First-principles data

| Crystal | Space group | Functional | Remark | Energy of mixing from Cs2CoF6 and Cs2CoCl6 in the Fm-3m structure [meV/atom] |
|---|---|---|---|---|
| tetragonal Cs2CoCl4F2 | I4/mmm | LDA+U | doubtful: it includes the strain energy of another functional's geometry | 10.11 |